Computed values

| Formula | Symmetry | Theory | ρ [g/cm³] | Signed distance to the hull of all other phases (positive above) [meV per atom] | Crystal binding energy relative to isolated atoms [eV per atom] | DOS(E_F) [per eV per atom] |
|---|---|---|---|---|---|---|
| LiFe6PdN2 | P4/mmm | DFT (r2SCAN) | 7.15 | 33 | 4.50 | 0.45 |
| orthorhombic NiNbB2 | Pnma | DFT (r2SCAN) | 7.52 | -35 | 6.54 | 0.23 |